Q: What does DFT-r2SCAN give for Ga on Ag's site in Ag (Fm-3m) (remark: the same calculation in PBEsol missed its lab check)?
A: The relaxation volume is -1.5 Å³, the strain derivative of the formation energy under tensile biaxial strain in the (111) plane is 11 meV/% and the formation energy change per unit tensile strain under [100] uniaxial stress is 1 meV/%.

Q: What does r2SCAN+rVV10//rev-vdW-DF2 give for the reaction HCN* → CN* + H* on Ru(0001) (remark: not checked against measurements)?
A: The energy of reaction with all species adsorbed separately is -0.20 eV.

Q: What does DFT-r2SCAN give for the fcc Ir(111)/Si (6.9 atoms/nm²)/fcc Ir(111) interface (aligned leads with parallel close-packed rows, layers given bottom to top) (remark: this method missed its lab check; an idealized interface)?
A: The separation energy per unit area at the weakest plane is 4.17 J m⁻².

Task: estimate the PBEsol ΔSCF on r2SCAN+rVV10 geometries result for a Si atom (in ClSi; bonded to Cl, and to 3 Cu of the surface) of reacted SiCl2 (split into ClSi (on Cu) and Cl (on Cu)) on bare Cu(111) (coverage 1.14 per nm²) (remark: not checked against measurements; other products may be lower).
Answer: Si 2p3/2 binding energy shift relative to Si bonded to 2 Cl in gas-phase SiCl2, with the work function of the adsorbate-free surface added -4.46 eV

Q: What does DFT-r2SCAN give for an O atom (bonded to 2 Ga and 1 Zn; 3.31 Å from the defect) at an O vacancy holding one H (charge -1; as H on metal; the missing O was bonded to 2 Ga and 1 Zn; nearest metals Ga at 1.4 Å, Zn at 1.5 Å, Ga at 2.1 Å, Zn at 3.1 Å and Ga at 3.3 Å) in a-Ga-Zn-O (cation ratio Ga:Zn = 2:1) (remark: not checked against measurements; a learned potential made the glass; metals trap two of the electrons, and in HSE06 such forms are almost never as stable as charge +1; without the cell's charged background, about 0.2 eV higher per unit of positive charge; with the core hole its sign may differ)?
A: The initial-state contribution to the O 1s binding energy shift from the average over O atoms in the defect-free film is -0.29 eV and the initial-state O 1s core-level binding energy shift relative to the same atom in the defect-free structure is -0.24 eV.

Task: estimate the transition-state theory on rev-vdW-DF2//r2SCAN+rVV10 (no better than guessing on published processes) result for the initial uptake of bis(ethylcyclopentadienyl)ruthenium after the inhibitor benzaldehyde (100 Pa; a full layer wherever it stays) on bare Ru(0001) versus methylated amorphous SiO2 (a model of SiOCH), with 2.8 Si-CH3 and 1.4 OH per nm² (10 Pa precursor partial pressure) (remark: this method missed its lab check on sticking probabilities; first steps on ideal surfaces, not a film's selectivity; one patch of a glass that a learned potential made; the limits are for a further step that takes 1 s or no time; the slab may have a lower form; this approach missed its lab check on selectivity; uptake on Ru(0001) is rough; uptake on SiOCH is rough).
Answer: lower limit of the common logarithm of the Ru(0001)-to-SiOCH uptake-rate ratio at 150 °C 1.3 and upper estimate of log10 of the uptake rate on Ru(0001) relative to SiOCH at 150 °C 4.2

Task: estimate the r2SCAN+rVV10 result for tetragonal HfO2:Y,P (P42/nmc, 9.38% Y and 9.38% P relative to all cations) (cell and ions relaxed to zero stress, single Hf26Y3P3O64 SQS cell) (remark: the tetragonal cell is distorted, and is tetragonal only on average).
Answer: CN_eff(O) 2.8 and mean bond distance of O to its bonded neighbours 2.013 Å

Task: estimate the rev-vdW-DF2//r2SCAN+rVV10 result for the reaction NH2* → NH* + H* (ligand's decomposition on a metal; following NH3 → NH2* + H) on clean (110) surface of Mo (1.12 nm² surface cell) (remark: not checked against measurements).
Answer: E_rxn -0.87 eV and reaction energy for forming the product at the most favourable site found -0.93 eV